compound & space group & system & method & remark & result \\
\hline
decomposition of chemisorbed or physisorbed CH$_{3}$C(CH$_{2}$)CH$_{3}$ to surface-bound CH$_{3}$C(CH)CH$_{3}$ and H on Al/Ru-terminated RuAl(110) & - & - & rev-vdW-DF2 & this method missed its lab check & activation energy from the adsorbed reactant 0.30 eV; E$_{TS}$ − E(gas-phase reactant) -0.98 eV \\
amorphous In-Ga-Zn oxide (In:Ga:Zn = 2:1:2) & - & In atom (bonded to 5 O; 3.41 Å from the defect) at an O vacancy with one H 3.5 Å away (charge -1; as H on metal; the missing O was bonded to 1 In, 1 Ga and 1 Zn; the metals nearest to the vacant site are Zn at 1.7 Å, In at 1.9 Å, In at 2.4 Å, Zn at 3.3 Å and In at 3.4 Å) & HSE06 on r2SCAN geometries & such values missed their lab check, which had only other elements; a learned potential made the glass; it may ionize in a larger cell; metals trap two of the electrons, and in HSE06 such forms are almost never as stable as charge +1 & nuclear quadrupole interaction constant C_Q(¹¹⁵In) 192 MHz \\
wurtzite AlN with In on 12.5% of the cation sites and Gd on 12.5% of the cation sites & - & stress-free, one quasi-random Al36In6Gd6N48 cell, lowest unconstrained path found for polarization reversal in 48 formula units & r2SCAN+rVV10 & 4f levels left out & transition-state cell volume normalized per cation site 24.20 Å^3; ratio of lattice constants c/a at the transition state 1.619; calculated band gap (at the transition state) 2.84 eV \\
amorphous Si$_{2}$N$_{2}$O surface with 1.7 NH$_{2}$/nm², 3.4 OH/nm² and 3.4 NH/nm² & - & etch step (*N)(*O)2SiF + HF(g) → (*N)(*O)SiF2 + *OH (HF breaking the Si-O back bond), initial Si coordination: F 1.59, O 1.62, O 1.62, N 1.70 Å, 1.62 Å bond broken, cell area 1.18 nm² & HSE06-D3(BJ)//r2SCAN+rVV10 & not checked against measurements; one patch of a glass that a learned potential made; one site of one small amorphous model; the surface is metastable, as it has a lower form & adsorption energy E$_{ads}$ before reaction (negative = exothermic) -0.76 eV; reaction energy ΔE at the best site identified (product minus isolated reactants) -0.35 eV \\
surface reaction Si$_{3}$H$_{8}$(a) → SiH$_{3}$SiHSiH$_{3}$(a) + H(a) on the Si termination of Mo$_{3}$Si(110) in the presence of 8.9 preadsorbed Si atoms per nm² & - & supercell area of 1.35 nm² & harmonic transition-state theory on RPBE//rev-vdW-DF2 & the barrier may be too low, as DFT didn't follow the whole path & log10 of the reverse rate coefficient in s⁻¹ per surface site at 300 °C, for unit coverages of the reacting species -1.9; log₁₀ of the surface reaction probability per collision from the gas phase at 300 °C -12.8 \\
a shorted capacitor of polar (Pca21) Hf0.5Zr0.5O2 (111) between Pt(111) electrodes & - & 8 cation planes thick, ordered alloy, fcc Pt strained to fit the film, abrupt single-domain model, polarization counted from cubic fluorite & r2SCAN+rVV10 & the same calculation in HSE06 missed its lab check; an electrode reconstructed & electron SBH at the interface on the tail side of the polarization vector 2.42 eV; n-type SBH (polarization into the interface) 2.40 eV; hole Schottky barrier height with polarization pointing away from the interface 2.16 eV; hole Schottky barrier height with polarization pointing toward the interface 2.19 eV \\
amorphous In-Ga mixed oxide with a molar In-to-Ga ratio of 1:1 & - & Ga atom (with a share of the trapped electrons; neighbours O at 1.90, 1.90 and 2.00 Å; nearest metal Ga at 2.55 Å; 1.46 Å from the defect) at an O vacancy (charge 0; the missing O was bonded to 1 In and 2 Ga; nearest metals Ga at 1.5 Å, Ga at 1.7 Å, In at 2.3 Å, In at 3.5 Å and In at 3.6 Å) & LAK on r2SCAN geometries & such values missed their lab check; a learned potential made the glass; the sign means little, as η is near 1 & ⁷¹Ga C_Q 26.1 MHz; asymmetry parameter of the nuclear quadrupole interaction 0.98 \\
4H-SiC(1-100)/SiO$_{2}$ interface structure & - & O atom (bonded to 2 Si at 1.64 Å with an angle of 137°; 3.6 Å from the defect's centre; 4.7 Å into the amorphous SiO2 from the other interface) at interstitial C (charge 0; 5.7 Å into the amorphous SiO2 from the interface) in a stack & PBEsol ΔSCF on HSE06 geometries & atoms' shifts narrowly missed their lab check; one small model of the interface & O 1s CLS vs. the same atom with the defect absent -0.14 eV; O 1s initial-state shift referenced to the same atom without the defect -0.10 eV; O 1s ΔBE, final-state part (with defect minus without, same atom) -0.04 eV \\
H interstitial in an amorphous Ga-Zn mixed oxide (Ga:Zn = 2:1 by moles of metal) & - & structure 8, 168 atoms per cell & r2SCAN + transition-state theory & a learned potential made the glass; the activation energy is too high, to judge by measurements & log10 D (cm²/s) at 100 °C, q = +1 -17.4; log10 D (cm²/s) at 200 °C, q = +1 -14.0; log10 D (cm²/s) at 300 °C, q = +1 -11.8; log10 D (cm²/s) at 400 °C, q = +1 -10.3 \\
wurtzite ZnO & P63mc & interstitial Al, charge +3 & r²SCAN & rough, as an atom is too loosely held to be harmonic; its structure depends on the supercell's size & smallest eigenvalue of the on-site force-constant matrix of Al 22.0 eV/Å²; intermediate principal on-site spring constant k$_{mid}$ of aluminum 23.6 eV/Å²; Al self-force constant along the stiffest principal axis 33.8 eV/Å² \\
clean (111) surface of germanium in its 2×2 adatom reconstruction & - & reaction PCl3(g) → PCl2* + Cl* (dissociative adsorption; PCl2 goes to the Ge adatom and Cl to the Ge rest atom) at an adatom and the nearest rest atom (bare Ge and bare Ge), 1.66 nm² supercell & rev-vdW-DF2//r2SCAN+rVV10 & not checked against measurements & E$_{ads}$ before reaction (negative = bound) -0.57 eV; reaction energy relative to the separated reactants -1.32 eV \\
amorphous Ta$_{2}$O$_{5}$ with 4.7 OH groups per square nanometer & - & reaction O-H* + O-Zr(NMe2)3* → (O)2Zr(NMe2)2* + HNMe2 (later ligand exchange; following O-H* + Zr(NMe2)4 → O-Zr(NMe2)3* + HNMe2; the grafted Zr is bonded to two O and one OH of the surface), 1.27 nm² supercell & r2SCAN+rVV10 & one patch of a glass that a learned potential made; the proton has already passed before the step; the saddle may be that of another motion; the starting fragment isn't quite the equation's & zero-point correction to the activation barrier, from the start of the path -0.06 eV \\
(101)-oriented alpha-cristobalite SiO$_{2}$ with a silanol number of 4.9 OH/nm2 (all single silanols) & - & reaction O-H* + BCl3 + H2O → O-BCl2* + HCl + H2O (first ligand exchange), cell area 1.63 nm² & HSE06-D3(BJ)//r2SCAN+rVV10 & not checked against measurements & co-adsorption energy, both molecules, before reaction (negative = bound) -1.58 eV; overall reaction energy ΔE (isolated reactants → isolated products) -0.68 eV; E$_{rxn}$ at the preferred site among those considered (non-interacting reactants to non-interacting products) -0.71 eV; energy change on going from infinitely separated reactants to surface-bound products, before any desorb -1.42 eV; desorption energy of the two gas-phase products 0.74 eV \\
substitutional Al on the Si site in an a-HfO$_{2}$/a-SiO$_{2}$ stack between TiN(001) electrodes with an excess of 1.7 O per nm² & - & 2.9 Å from the electrode's outer plane at interface 2 (with the amorphous SiO2), at a site bonded to 4 O, 8.6×10¹³ per cm² & LAK & one site in one model; only its sign was checked against measurements & change in electron barrier height, ΔΦ$_{B}$,n (positive = higher EWF) 0.47 eV \\
O vacancy with added 2 H near the interface of SiO2 on Si(001) (model 3) & - & distance from interface 1 into the Si: 0.3 Å & HSE & one site in one model; one charge is only metastable; this method missed its lab check & ε(+2/0) − E$_{VBM}$, Si -0.62 eV; ε(+1/0) − E$_{VBM}$, Si -1.45 eV \\
ordered Ga$_{0.875}$Al$_{0.125}$As & F-43m & calcium on the gallium site (CaGa), ordered alloy, Wyckoff 24g, coordinated by 4 As at an average distance of 2.46 Å, most favourable growth limit, chemical potentials relative to the elemental phases of -2.56 eV (Ca) and -0.87 eV (Ga) & r2SCAN with HSE06 band edges & not checked against measurements & formation energy at the VBM for charge state 0 2.57 eV; formation energy at the VBM for charge state -1 2.74 eV; defect formation energy at mid-gap 2.00 eV \\
H + IrH(PF$_{3}$)$_{4}$ → H$_{2}$ + Ir(PF$_{3}$)$_{4}$ (abstraction, gas phase) & - & - & ωB97M-V//ωB97X-D3(BJ) & this method missed its lab check on activation energies; strong spin-orbit coupling is left out & enthalpy of activation at 298 K (doublet pathway, from separated reactants) 4.5 kJ mol⁻¹ \\
RhSi & Pnma & dissolved Mg, chemical potentials bounded by the elemental phases or spontaneous vacancy formation, competing compounds not considered & RPBE on r2SCAN geometries & not checked against measurements & equilibrium activation energy for diffusion by the interstitial mechanism, relative to its most stable site (Rh-rich limit) 3.57 eV; equilibrium activation energy for diffusion by the interstitial mechanism, relative to its most stable site (Si-rich limit) 3.01 eV \\
vertically stacked bilayer of PtSSe over ZrS$_{2}$ (PtSSe ordered Se-Pt-S from below) in AbC BcA stacking & - & atomic planes listed from the bottom, A/B/C for anions, layers strained to share one in-plane unit cell & HSE06 on r2SCAN+rVV10 geometries & not checked against measurements & VBM relative to the vacuum level above (at 0.41 of the way from Γ to K) -6.966 eV; proportion of the valence-band-edge state localised in layer 1 from the bottom 2 %; proportion of the valence-band-edge state localised in layer 2 from the bottom 98 %; M-point conduction-band minimum (CBM) measured from the upper-surface vacuum level -5.889 eV; CBM weight on layer 1 from the bottom 99 %; CBM weight on layer 2 from the bottom 1 % \\
cubic diamond (C) & - & defect pair of an oxygen substitutional and an oxygen substitutional (OC–OC), charge +1, Cs symmetry, atom: the defect's O with the shorter distance to its nearest C, with 2 C as neighbours & PBEsol at r2SCAN's lattice & - & ω$_{E}$ (stiffest axis, all other atoms clamped, 96-site cell, 1 k-point) 829 cm⁻¹ \\
C$_{2}$H$_{5}$-precovered (2.9 nm⁻²), Al-terminated Al$_{3}$Ta(110) with adsorbed CH$_{3}$ & - & supercell area of 1.4 nm² & optB88-vdW//rev-vdW-DF2 & the same calculation in rev-vdW-DF2 missed its lab check on clean surfaces & ΔE$_{ads}$ (negative for stable adsorption) -1.98 eV; adsorption energy difference from the bare surface (positive if weaker) 0.16 eV \\
O_i near the a-Al$_{2}$O$_{3}$/bixbyite In$_{2}$O$_{3}$(001) interface & - & a-Al$_{2}$O$_{3}$, 2.7 Å from interface 2, neighbours 1 Al + 1 In + 1 O at q = +2, 2 Al + 2 In at q = -2 & HSE & one site in one model; not converged with the cell's size; its depth differs with its charge; this method missed its lab check & ε(+2/0) above E$_{V}$ of bixbyite In$_{2}$O$_{3}$ 1.29 eV; transition level below conduction band of bixbyite In2O3 (+2/0) 1.31 eV; thermodynamic charge-state transition energy (+2/0) measured from the valence band top of amorphous Al$_{2}$O$_{3}$ 0.94 eV; E$_{c}$ − E(+2/0), amorphous Al$_{2}$O$_{3}$ 4.50 eV \\
amorphous oxide with a metal composition of In:Ga:Zn = 4:1:1 & - & O atom (neighbours In at 2.10 Å (which has 5 O), In at 2.15 Å (5 O), In at 2.18 Å (4 O); 2.34 Å from the defect) at an O vacancy with one H 3.6 Å away (charge -1; as H on metal; the missing O was bonded to 2 In, 1 Ga and 1 Zn; the metals nearest to the vacant site are Zn at 1.8 Å, In at 1.8 Å, Zn at 2.5 Å, In at 2.7 Å and In at 3.5 Å) & LAK on r2SCAN geometries & such values missed their lab check; a learned potential made the glass; it may ionize in a larger cell; metals trap two of the electrons, and in HSE06 such forms are almost never as stable as charge +1 & ¹⁷O quadrupole coupling constant (C_Q) 5.45 MHz; asymmetry parameter of the nuclear quadrupole interaction 0.20 \\
cubic Sc$_{2}$O$_{3}$ & - & defect pair of fluorine on the oxygen site and the oxygen vacancy (FO–VO), charge -3, atom: Sc with 4 O at 2.06 to 2.19 Å and 1 F at 2.53 Å, 2.0 Å from the defect & HSE06 ΔSCF on r2SCAN geometries & such values missed their lab check, which had only other elements & ΔE$_{B}$(Sc 2p) relative to the same site in the perfect lattice -3.63 eV; Sc 2p core-level shift with respect to the site-averaged pristine bulk value -3.66 eV \\
reaction Al(CH3CH(CH2)CH3)2(iPr-amd)* → Al(CH3CH(CH2)CH3)2* + iPr-amd* on Al-terminated Ni2Al3(10-11) & - & iPr-amd: N,N'-diisopropylacetamidinate & harmonic transition-state theory on RPBE//rev-vdW-DF2 & the barrier may be far too high, as the path may not begin at the reactant's lowest pose & log10 of the reverse rate coefficient in s⁻¹ per surface site at 300 °C, for unit coverages of the reacting species -3.2; log₁₀ of the surface reaction probability per collision from the gas phase at 300 °C -19.4 \\
amorphous In-Ga mixed oxide with a molar In-to-Ga ratio of 1:2 & - & O atom (of a hydroxyl; neighbours Ga at 1.87 Å (which has 5 O), In at 2.18 Å (6 O); H at 0.984 Å; 0.98 Å from the defect) at interstitial H (charge +1; as a hydroxyl; nearest metals Ga at 2.5 Å, Ga at 2.6 Å, In at 2.7 Å, Ga at 2.7 Å and In at 2.9 Å), broadening = 1 eV, energy calibrated to expt. ZnO peak & r2SCAN with a full core hole & such values missed their lab check; a learned potential made the glass; includes a lasting rearrangement of the glass & O K-edge absorption threshold (taken at a cross-section of 0.25 Mb) 533.51 eV; E$_{centroid}$ (O K-edge XAS, 528–548 eV) 539.94 eV; O K-edge XANES peak energy (peak 1 of 4) 534.6 eV; energy of the 2nd of 4 peaks in the O K-edge XANES 536.6 eV; hν at O K-edge XAS peak 3 of 4 539.6 eV; location of the 4th of 4 maxima in the O K-edge absorption cross-section 543.7 eV \\
amorphous oxide with a metal composition of In:Ga:Zn = 3:1:2 & - & H atom (of a hydroxyl; nearest O at 0.973 and 2.02 Å; its O has Ga at 1.83 Å (which has 4 O), In at 2.19 Å (6 O)) at interstitial H (charge -1; as a hydroxyl; nearest metals Ga at 2.3 Å, In at 2.6 Å, In at 2.8 Å, In at 2.8 Å and Ga at 3.0 Å) & r²SCAN & such values missed their lab check, which had only other elements; a learned potential made the glass; it may ionize in a larger cell; metals trap two of the electrons, and in HSE06 such forms are almost never as stable as charge +1 & quadrupolar coupling C_Q(²H) 0.263 MHz; asymmetry parameter of the nuclear quadrupole interaction 0.06 \\
Mo(110)/w-Al$_{0.75}$Y$_{0.25}$N(0001)/Mo(110) capacitor in short circuit & - & N = 8 cation planes, ordered supercell with zigzag chains of the less abundant cation, bcc Mo adapted to the film's in-plane lattice, single domain & TASK on r2SCAN+rVV10 geometries & not checked against measurements; the electrode is strained by up to 5.1%; an interface reacted & through-thickness electric field in the film (positive along P, negative against it) 4.3 MV/cm \\
HCOOH* → HCO* + OH* on PF$_{3}$/Mo(110) (PF$_{3}$ precoverage = 3.6 nm⁻²) & - & supercell area of 1.12 nm² & optB88-vdW//rev-vdW-DF2 & not checked against measurements & ΔE$_{r}$ (each adsorbed species calculated separately) -1.54 eV \\
ordered Hf$_{0.5}$Zr$_{0.5}$O$_{2}$ & Pc & hafnium vacancy (VHf), total magnetic moment 1 μB for q = -1 and 0 μB for q = -2 & HISS & such values missed their lab check & PL FWHM (0 K, electron capture, initial charge -1) 0.65 eV \\
uncovered (111) face of copper & - & surface Cu atom (bonded to 9 Cu, and to C of the adsorbate; level with the adsorbate-free surface's top heavy atom; one of 2 alike) beside intact adsorbed 3-hexyne, 0.67 nm⁻² coverage & r2SCAN on r2SCAN+rVV10 geometries & - & ground-state q$_{Bader}$(Cu) 0.14 e; Bader charge of Cu with the core hole (hole charge included) 0.62 e \\
initially bare ZrN(100), after replacing 9.5 N per nm² by 3 F each & - & removal of one surface atom as ZrF4(g), 0.84 nm² cell & RPBE//r2SCAN+rVV10 & not checked against measurements; a rebuilt layer, which a real surface needn't reach; an upper bound; its electronic state is in doubt & ΔE$_{removal}$ at the most favorable site found, with any ligands drawn from the surface 0.52 eV \\